First-principles data

| compound | space group | method | result |
|---|---|---|---|
| Sc6Ge2SbTe3 | C2/m | r²SCAN | states at the Fermi level per eV per atom of its element (Te 5p) 0.042 |
| Sr3Hg2 | P4/mbm | r²SCAN | states at the Fermi level per eV per atom of its element (Sr 4d) 0.85; states at the Fermi level per eV per atom of its element (Hg 5d) 0.011 |
| Nb4NiRh4 | I4/mmm | r²SCAN | states at the Fermi level per eV per atom of its element (Nb 4d) 1.11; states at the Fermi level per eV per atom of its element (Ni 3d) 0.74; states at the Fermi level per eV per atom of its element (Rh 4d) 0.82 |
| MnRuSi | Pnma | r²SCAN | states at the Fermi level per eV per atom of its element (Mn 3d) 0.30; states at the Fermi level per eV per atom of its element (Ru 4d) 0.50; states at the Fermi level per eV per atom of its element (Si 3p) 0.27 |
| Y2Rh2Al | C2/c | r²SCAN | states at the Fermi level per eV per atom of its element (Y 4d) 0.50; states at the Fermi level per eV per atom of its element (Rh 4d) 0.31; states at the Fermi level per eV per atom of its element (Al 3p) 0.51 |
| Mg3IrGa | Pmmn | r²SCAN | states at the Fermi level per eV per atom of its element (Ir 5d) 0.55; states at the Fermi level per eV per atom of its element (Ga 4s) 0.053; states at the Fermi level per eV per atom of its element (Ga 4p) 0.72 |
| SrAg4Bi | F-43m | r²SCAN | states at the Fermi level per eV per atom of its element (Sr 4d) 0.19; states at the Fermi level per eV per atom of its element (Ag 4d) 0.025; states at the Fermi level per eV per atom of its element (Bi 6s) 0.070; states at the Fermi level per eV per atom of its element (Bi 6p) 0.52 |
| Pd9Pt2Bi | P4/mmm | r²SCAN | states at the Fermi level per eV per atom of its element (Pd 4d) 0.92; states at the Fermi level per eV per atom of its element (Pt 5d) 1.41; states at the Fermi level per eV per atom of its element (Bi 6s) 0.093; states at the Fermi level per eV per atom of its element (Bi 6p) 0.30 |
| ZrTiSb | I4/mmm | r²SCAN | states at the Fermi level per eV per atom of its element (Zr 4d) 0.49; states at the Fermi level per eV per atom of its element (Ti 3d) 0.69; states at the Fermi level per eV per atom of its element (Sb 5s) 0.004; states at the Fermi level per eV per atom of its element (Sb 5p) 0.053 |
| Sr3In9Ge2 | Immm | r²SCAN | states at the Fermi level per eV per atom of its element (Sr 4d) 0.28; states at the Fermi level per eV per atom of its element (In 5s) 0.079; states at the Fermi level per eV per atom of its element (In 5p) 0.24; states at the Fermi level per eV per atom of its element (Ge 4s) 0.050; states at the Fermi level per eV per atom of its element (Ge 4p) 0.35 |
| Cu2Au2Ge | C2/m | r²SCAN | states at the Fermi level per eV per atom of its element (Cu 3d) 0.093; states at the Fermi level per eV per atom of its element (Au 5d) 0.081; states at the Fermi level per eV per atom of its element (Ge 4s) 0.072; states at the Fermi level per eV per atom of its element (Ge 4p) 0.39 |
| CaHf3TiSe8 | R-3m | r²SCAN+rVV10 | states at the Fermi level per eV per atom of its element (Ca 3d) 0.052; states at the Fermi level per eV per atom of its element (Hf 5d) 0.29; states at the Fermi level per eV per atom of its element (Ti 3d) 1.32; states at the Fermi level per eV per atom of its element (Se 4p) 0.054 |
| Ag6AuSn | P-6m2 | r²SCAN | states at the Fermi level per eV per atom of its element (Ag 4d) 0.045; states at the Fermi level per eV per atom of its element (Au 5d) 0.057; states at the Fermi level per eV per atom of its element (Sn 5s) 0.083; states at the Fermi level per eV per atom of its element (Sn 5p) 0.56 |
| La2Pt4Sn3Ge | P-4m2 | r²SCAN | states at the Fermi level per eV per atom of its element (Ge 4p) 0.26 |
| ScTi2In4 | I4/mmm | r²SCAN | states at the Fermi level per eV per atom of its element (Sc 3d) 0.76; states at the Fermi level per eV per atom of its element (Ti 3d) 1.13; states at the Fermi level per eV per atom of its element (In 5s) 0.019; states at the Fermi level per eV per atom of its element (In 5p) 0.18 |
| Cu2RhO2(SeO4) | C2/c | r²SCAN+U | states at the Fermi level per eV per atom of its element (Cu 3d) 1.22; states at the Fermi level per eV per atom of its element (Rh 4d) 0.28; states at the Fermi level per eV per atom of its element (Se 4p) 0.056; states at the Fermi level per eV per atom of its element (O 2p) 0.18 |